amorphous phase of InGaZnO₄ (270 K/ps quench), O atom (bonded to 1 In, 1 Ga and 2 Zn; 3.48 Å from the defect) at interstitial H (charge +1; as a hydroxyl; nearest metals Ga at 2.5 Å, In at 2.7 Å, Zn at 3.0 Å, In at 3.2 Å and Ga at 3.6 Å) | LAK on r2SCAN geometries (remark: such values missed their lab check; a learned potential made the glass; the sign means little, as η is near 1) | quadrupole coupling C_Q of ¹⁷O: -3.19 MHz